First-principles data

HSE06 run on LaYPdCu (F-43m), (110) surface, 10.0 Å film finished: work function φ = 2.83 eV
PBEsol run on α-LiNbWO6, neutral W antisite on the Li site (W_Li), 36-atom cell, chemical potentials of the pure elements finished: energy of formation = 3.02 eV
BEEF-vdW run on Ru4CuAl5, thin film exposing the (110) face, ~9 Å thick ({310} of the parent cubic lattice) finished: density of states N(E) averaged over approximately E_F ± 0.2 eV = 0.676 states/eV per atom
optB88-vdW run on Ti5V3C2N2 (Cm, no. 8), Si at the C position (Si_C) (next to 3 Ti and 3 V), 1-in-4 replacement (remark: doubtful: it includes the strain energy of another functional's geometry) finished: ΔE_sub = 3.06 eV
r²SCAN run on URuB4 (Cmmm) finished: ΔH_f = -0.54 eV atom⁻¹
PBEsol run on BaPd3Ga4 (P4/mmm, no. 123), Au at the Pd position (Au_Pd) (8-fold site), 16.7% Au-doped finished: density of states N(E) averaged over approximately E_F ± 0.4 eV = 0.440 states/eV per atom
HSE06 run on Mg2PbS3 (P-3m1), (11-20) surface, 7.6 Å film finished: IP = 5.38 eV
PBEsol+D3(BJ) run on SrCaGe (F-43m, no. 216) finished: m_e* = 0.15 m₀
rev-vdW-DF2 run on Tl2HgSe2 (Pbam), (010) surface, 11.4 Å film finished: electron affinity = 4.18 eV
r²SCAN run on Cd5ZnS6 (Pm, no. 6), neutral S vacancy defect (Vac_S) (site 4 of 6), 24 atoms per supercell finished: average outward relaxation of the first-neighbor shell around the defect = -0.035 Å, largest displacement magnitude among host-lattice atoms = 0.651 Å
PBEsol run on Ti3InAl2 (P4/mmm, no. 123) (remark: without LO-TO splitting) finished: top zone-centre optical mode = 318 cm^-1
PBEsol+SOC run on PdNi3(10-10) surface (R-3m, no. 166), t_film = 3.7 Å finished: net magnetic moment μ = 0.64 μ_B/atom
PBEsol run on TaWMo3 (I4mm, no. 107), Nb at the W position (Nb_W), 1-in-5 replacement finished: ΔE_sub = -0.28 eV
optB86b-vdW run on ScNi4Au (F-43m, no. 216), neutral Au vacancy defect (Vac_Au), 24-atom cell, chemical potentials of the pure elements (remark: doubtful: it includes the strain energy of another functional's geometry) finished: energy of formation = 2.32 eV
HSE06 run on Ti2SbS (R3m), Ge substituting for Sb, 1 in 16 finished: ΔE_sub = -0.02 eV
HSE06 run on Cs2PbF6 (P-3m1), (11-20) surface, 9.6 Å film finished: electron affinity = 3.89 eV
MVS run on HfNb2WN4 (P-6m2, no. 187) finished: theoretical energy band gap = 0.00 eV
r2SCAN+SOC run on potassium hexafluoroiridate(V) (KIrF6) (R-3m, no. 166) finished: largest atomic spin magnetic moment = 1.192 μB, magnitude of the largest atomic orbital magnetic moment = 0.094 μB
HSE06 run on Fe2Pt3(010) surface (Fdd2, no. 43), t_film = 12.9 Å (remark: doubtful: the cells may be in different spin or electronic states, so their differences needn't come from the stated change) finished: net magnetic moment μ = 1.59 μ_B/atom
r²SCAN run on Sr2Cu6As5 (I4/mmm, no. 139), neutral Cu antisite on the As site (Cu_As) (site 2 of 3), 26 atoms per supercell finished: average outward relaxation of the first-neighbor shell around the defect = -0.107 Å, largest displacement magnitude among host-lattice atoms = 0.127 Å
MACE-MPA-0 (machine-learned potential) run on CoIn6 (P4/mmm, no. 123) finished: volume = 23.8 Å^3/atom
PBEsol run on Hf2GaBi3 (P-4m2) finished: density of states N(E) averaged over approximately E_F ± 0.4 eV = 0.445 states/eV per atom
HSE06 run on Y3Rh2AgIn3 (P-62m) finished: density of states N(E) averaged over approximately E_F ± 0.4 eV = 0.476 states/eV per atom
PBEsol run on Mg4Zn3CdTe8 (C2, no. 5) finished: ΔH_f = -0.59 eV atom⁻¹
HSE06 run on GaAl6Sb7 (R3m, no. 160) finished: theoretical largest gap near E_F = 1.398 eV, theoretical highest occupied to lowest unoccupied eigenvalue gap = 1.398 eV
HISS run on Nb4V2C3, thin film exposing the (10-10) face, thickness ≈ 9 Å, indexed as {11-20} in the underlying hexagonal cell finished: work function φ = 3.26 eV
r²SCAN run on chalcopyrite-type CuPN2, Re at the P position (Re_P), 1-in-10 replacement (remark: doubtful) finished: theoretical largest gap near E_F = 0.695 eV
HSEsol run on Sb2SSeTe (P1, no. 1) finished: theoretical largest gap near E_F = 0.384 eV, theoretical highest occupied to lowest unoccupied eigenvalue gap = 0.384 eV
r2SCAN+D3(BJ) run on RuCu3Al4 (P4/mmm) finished: density of states N(E) averaged over approximately E_F ± 0.4 eV = 0.322 states/eV per atom
LDA run on In3AsS3(010) surface (Cm, no. 8), t_film = 8.1 Å finished: electron affinity = 4.74 eV
HSE06 run on ordered Zr0.4Ti0.6N(010) surface (Immm, no. 71), t_film = 8.8 Å finished: work function φ = 2.29 eV
rMS-RPBEl run on BaLaTe2(11-20) surface (R-3m, no. 166), t_film = 7.0 Å (remark: doubtful: it includes the strain energy of another functional's geometry) finished: surface energy σ = 0.50 J/m2